First-principles data

amorphous indium gallium oxide with an atomic In:Ga ratio of 1:5, Ga atom (bonded to 5 O; 3.94 Å from the defect) at interstitial H (charge -1; as H on metal; nearest metals Ga at 1.7 Å, Ga at 1.8 Å, Ga at 2.3 Å, Ga at 2.8 Å and In at 3.3 Å) by r2SCAN (remark: not checked against measurements; a learned potential made the glass; usually not the lowest form at this charge; without the cell's charged background, about 0.2 eV higher per unit of positive charge; with the core hole its sign may differ) => initial-state Ga 1s core-level shift (CLS) from the mean Ga binding energy in the defect-free film 0.15 eV, change in the atom's initial-state Ga 1s binding energy on introducing the defect -0.32 eV